Simulation summary

the reaction Ir(MeCp)(cod)* → Ir(cyclo[C(CH2)CHCHCHCH])(cod)* + H* on Ir(211) precovered with 7.7 NH per nm², 1.82 nm² cell, cod: 1,5-cyclooctadiene; optB88-vdW//rev-vdW-DF2 (remark: the same calculation in rev-vdW-DF2 missed its lab check on clean surfaces' barriers); ETS − EIS, with the adsorbed reactant as initial state: 1.53 eV; apparent activation barrier, referenced to the gas-phase reactant: 0.27 eV
BiSbTe3 (P2/m), interstitial Al, an ordered alloy; DD-RSH-CAM (remark: an unsure finite-size correction; a lower state may be missing; spin-orbit coupling matters here, and is left out; a charge may not be stable; this method missed its lab check); transition level (3+/+) above Ev: 0.23 eV; transition level (3+/+) below Ec: 0.24 eV
La–Y co-doped polar o-phase HfO2 (Pca2_1) with La on 3.12% and Y on 3.12% of cation sites, compensated by vacancies on 1.56% of O sites, cell and ions relaxed to zero stress, single Hf30LaYO63 SQS cell; DFT (r2SCAN) (remark: not checked against measurements); mean electronic dielectric constant: 4.67
Si impurity at the Sigma 11 (332) symmetric tilt boundary about [1-10] in fcc Al, Al substitutional site, 1.7 Å off the boundary plane, 1 solute/1.12 nm²; DFT (r2SCAN) (remark: this method missed its lab check); E_seg relative to a substitutional site in bulk Al (negative if bound): -0.05 eV
titanium(IV) carbide (Fm-3m, cubic), chlorine trapped by the carbon vacancy, Cl coordinated by 6 Ti and 12 C; r²SCAN+rVV10 on rescaled r²SCAN geometries (remark: not checked against measurements; the lowest interstitial has a host atom off its site, which may take a high barrier to reach); Eb of interstitial Cl to the vacancy (no ZPE, Eb > 0 for attraction): 4.30 eV; trapping energy of interstitial chlorine at the vacancy (positive if trapping is favourable, including r2SCAN zero-point energy): 4.30 eV
Ag substituting for Cu at the (211) twin boundary in θ-CuAl2, one solute atom per 0.74 nm²; DFT-PBEsol (remark: not checked against measurements); effect of solute on work of separation, per solute atom, Rice-Wang (positive = cohesion-enhancing, negative = embrittling), ground-state solute site on either fracture surface: -0.60 eV
palladium monosilicide (Pnma, orthorhombic), unsupported (100) film with a thickness of 1.68 nm, made, 24-atomic-layer slab, both surfaces Si-terminated, unrelaxed spacing of 0.97 Å to the subsurface Pd layer, T = 300 K, transport along [001]; PBEsol on rescaled r²SCAN geometries (remark: not checked against measurements); Sharvin conductance per width GSh/W at a Fermi-level offset of -0.2 eV: 7.37 G₀/nm; Sharvin conductance per width GSh/W at a Fermi-level offset of -0.1 eV: 8.30 G₀/nm; Sharvin conductance per width GSh/W at a Fermi-level offset of +0.1 eV: 6.90 G₀/nm; Sharvin conductance per width GSh/W at a Fermi-level offset of +0.2 eV: 6.35 G₀/nm
4H-carborundum, Se substituting for C, 4H polytype, C(h) site, q = 0; PBEsol (partly with r²SCAN force constants) + T-matrix (remark: not checked against measurements; from a small supercell, whose images affect the defect strongly); minimum resonant phonon-scattering frequency, sharp or broad, from the phase shifts δ(ω): 4.5 THz